the reaction AlHF2* → AlHF* + F* on Mo(110) / r2SCAN+rVV10//rev-vdW-DF2 (remark: this method puts whole depositions too far uphill; a bond is so stretched that an adsorbate may be little more than its pieces) / surface reaction energy ΔE, each adsorbate in its own cell 0.49 eV
elementary step *RhCl₃ + *Al → *RhCl₂ + *AlCl on the Al–Rh-terminated (110) surface of RhAl / RPBE//rev-vdW-DF2 (remark: this method puts whole depositions too far uphill) / surface reaction energy ΔE, each adsorbate in its own cell -2.14 eV
reaction N2H4* → 2 NH2* on Ru(0001) precovered with 1.3 PhEt per nm², 1.59 nm² cell, PhEt: ethylbenzene / optB88-vdW//rev-vdW-DF2 (remark: not checked against measurements) / surface reaction energy ΔE, each adsorbate in its own cell -1.73 eV
the reaction CH2CH* → CH2C* + H* on Al/Sc-terminated Al3Sc(111) / r2SCAN+rVV10//rev-vdW-DF2 (remark: not checked against measurements) / surface reaction energy ΔE, each adsorbate in its own cell -0.09 eV
a-HfO₂ with a surface OH coverage of 6.7 per nm², reaction [C6H13S]* + HfCl4 → Cl* + [C6H13S]HfCl3 at a full inhibitor layer of hexanethiol (bound by HexSH + OH* → C6H13S* + H2O; 4.2 per nm²), slab cell with a surface area of 1.19 nm² / optB88-vdW//r2SCAN+rVV10 (remark: not checked against measurements; in the adsorbed product the ligand only bridges to the surface; one patch of a glass that a learned potential made; other bonds change too) / ΔE, separated reactants → adsorbed products -0.59 eV
reaction Mo(N(CH3)2)2(NH)* → Mo(N(CH3)2)2* + NH* on Mo/N-terminated β-Mo2N(001) / rev-vdW-DF2 (remark: this method puts whole depositions too far uphill) / surface reaction energy ΔE, each adsorbate in its own cell -0.21 eV
hydrogen-terminated 4H-SiC(000-1) surface, reaction H* + H* → H2(g) (recombinative desorption) at two neighbouring top atoms (C-H and C-H), lateral cell area of 0.98 nm² / rev-vdW-DF2//r2SCAN+rVV10 (remark: not checked against measurements) / reaction energy to the separated products 4.18 eV
decomposition of surface-bound PH₃ to surface-bound PH₂ and hydrogen adatom on Ir(111) / rev-vdW-DF2 (remark: not checked against measurements) / surface reaction energy ΔE, each adsorbate in its own cell -0.77 eV
decomposition of surface-bound CH₃NH to surface-bound CH₂NH and hydrogen adatom on Cu(111) / rev-vdW-DF2 (remark: not checked against measurements) / surface reaction energy ΔE, each adsorbate in its own cell 0.43 eV
the reaction cyclo[CH2CH2CH2CH2CH]* → cyclo[CH2CH2CH2CHCH]* + H* on Ni/Si-terminated NiSi(010) (axes b < a < c) / rev-vdW-DF2 (remark: not checked against measurements) / surface reaction energy ΔE, each adsorbate in its own cell -0.48 eV
reaction MoF₆* + H* → MoF₅* + HF* on Si-terminated tetragonal MoSi₂(112) / r2SCAN+rVV10//rev-vdW-DF2 (remark: this method puts whole depositions too far uphill) / surface reaction energy ΔE, each adsorbate in its own cell 0.76 eV
elementary step Ta(C₂H₅)I₄(ads) + H(ads) → TaI₄(ads) + C₂H₆(ads) on the Al-terminated (110) surface of Al₃Ta / r2SCAN+rVV10//rev-vdW-DF2 (remark: this method puts whole depositions too far uphill) / surface reaction energy ΔE, each adsorbate in its own cell -1.65 eV
hydroxylated α-Al2O3(0001), with 15.3 bridging OH per nm², reaction O-H* + O-SiH2(NHtBu)* → (O)2SiH2* + tBuNH2 (later ligand exchange; following O-H* + SiH2(NHtBu)2 → O-SiH2(NHtBu)* + tBuNH2; the grafted Si is bonded to one O of the surface), 1.37 nm² cell / RPBE//r2SCAN+rVV10 (remark: not checked against measurements) / reaction energy including product desorption, at the best site found -0.36 eV
pristine W(110), reaction Hf(NMe2)4 → Hf(NMe2)3* + NMe2* (Hf(NMe2)4 = tetrakis(dimethylamido)hafnium) at a full inhibitor layer of diethyl sulfide (bound by Et2S → C2H5S* + C2H5*; 2.7 per nm²), less one molecule per cell,, slab cell with a surface area of 1.48 nm² / r2SCAN+rVV10 (remark: not checked against measurements; the inhibitors move aside, over an unknown barrier) / ΔE, separated reactants → adsorbed products -0.61 eV
dissociation of adsorbed CHOH into adsorbed HCO and an adsorbed H atom on Ni-terminated δ-Ni₂Si(100) (axes b < a < c) / r2SCAN+rVV10//rev-vdW-DF2 (remark: not checked against measurements) / surface reaction energy ΔE, each adsorbate in its own cell -0.56 eV
the reaction C2* → 2 C* on Al-terminated γ-TiAl(110) / rev-vdW-DF2 (remark: not checked against measurements) / surface reaction energy ΔE, each adsorbate in its own cell -0.37 eV